Computed values

[r2SCAN] C1 Si3(11-20) surface in P-6m2, 5.1-Å-thick slab (remark: doubtful): density of states within about 0.2 eV of the Fermi level = 0.302 states/eV per atom
[HSE06] Sc5Pd4Zn in P4/mmm, (110) surface, 6.9 Å film: density of states within about 0.2 eV of the Fermi level = 0.609 states/eV per atom
[HISS] C4 Hf5 N1(100) surface in C2/m, 9.4-Å-thick slab: density of states within about 0.2 eV of the Fermi level = 0.360 states/eV per atom
[r2SCAN] Co1 W1(10-10) surface in P6_3/mmc, 12.4-Å-thick slab: density of states within about 0.2 eV of the Fermi level = 0.850 states/eV per atom
[r2SCAN] Au1 Bi1 Te1(001) surface in P2_13, 13.8-Å-thick slab: density of states within about 0.2 eV of the Fermi level = 0.401 states/eV per atom
[HSE06] Ru3 Ti4 W1(110) surface in P4/mmm, 6.5-Å-thick slab: density of states within about 0.2 eV of the Fermi level = 0.634 states/eV per atom
[r2SCAN] NiCuSn6 in R-3, (11-20) surface, 9.3 Å film (remark: doubtful): density of states within about 0.2 eV of the Fermi level = 0.327 states/eV per atom
[LDA] Au2 In1(101) surface in I4/mcm, 13.6-Å-thick slab (remark: doubtful): density of states within about 0.2 eV of the Fermi level = 0.331 states/eV per atom